{"formula": "Hg2CdS3 (mercury cadmium sulfide)", "sg": "C2, no. 5", "xc": "HSE", "magnetization M [μB per atom]": 0.00}
{"formula": "LaBiS (lanthanum bismuth sulfide)", "sg": "P4/nmm, no. 129", "xc": "r²SCAN", "magnetization M [μB per atom]": 0.00}
{"formula": "CsSn3SiB7N7F11", "sg": "P1, no. 1", "xc": "HSEsol", "magnetization M [μB per atom]": 0.00}
{"formula": "filled skutterudite EuFe4P12", "xc": "r²SCAN", "magnetization M [μB per atom]": 0.31}